Computed values

crystal	space group	theory	remark	energy relative to the composition-weighted average of CdZnS2 and CdZnSe2 in their P-4m2 forms [meV per atom]
CdZnSeS	I2_12_12_1	PBEsol	-	3.663
Cd2Zn2Se3S	Fmm2	PW91	doubtful: it includes the strain energy of another functional's geometry	3.801
Cd2Zn2SeS3	Fmm2	PW91	doubtful: it includes the strain energy of another functional's geometry	4.186